## B1 zinc monoxide, uniaxial strain ε = -0.5% along [001]
HSE results
computed minimum vertical band gap: 3.913 eV
energy relative to the unstrained structure: 0.109 meV atom⁻¹
uniaxial stress (+ tensile, − compressive): -0.718 GPa
observed: unstrained ZnO (wurtzite, P63mc): band gap = 3.2 eV

## rhombohedral Al4HgAs4Se (R3m, no. 160)
PET-OMAD-S+D3(BJ) (machine-learned potential) results
lowest optical-branch frequency at the BZ center (negative for an imaginary mode): 22.16 1/cm

## monoclinic SnPb2STe2 (Cm, no. 8)
GGA-PBEsol results
mean atomic volume: 29.8 A^3/atom

## orthorhombic Ba4SbCl5 (Immm, no. 71)
r²SCAN results
electron effective mass m*: 0.48 mₑ

## tetragonal Ir6SiGe (I-42m, no. 121), uniaxial strain ε = +0.75% along [001]
r2SCAN-L results
DOS near EF (about ±0.2 eV): 0.602 states/eV per atom
energy relative to the unstrained structure: 0.687 meV atom⁻¹
uniaxial stress (+ tensile, − compressive): 2.401 GPa

## hexagonal IrLu (P63/mmc, no. 194)
GGA-PBEsol results
DOS near EF (about ±0.2 eV): 0.953 states/eV per atom
average electron speed at the Fermi level: 3.732 10⁵ m/s
modulus of rigidity (Hill average): 44.31 GPa
polycrystalline Young's modulus (Hill): 119.1 GPa
elastic modulus C11: 161.2 GPa
elastic modulus C12: 81.38 GPa

## cubic Ga4InMgS8 (F-43m, no. 216), uniaxial strain ε = -1% along [111]
HSE results
DOS near EF (about ±0.4 eV): 0.162 states/eV per atom
energy relative to the unstrained structure: 0.584 meV atom⁻¹
uniaxial stress (+ tensile, − compressive): -0.944 GPa

## monoclinic Sr3Ba3P3ICl2 (Cm, no. 8), -3.6% biaxial strain in (001), no Poisson relaxation
r²SCAN results
lowest optical-branch frequency at the BZ center (negative for an imaginary mode): 64.07 1/cm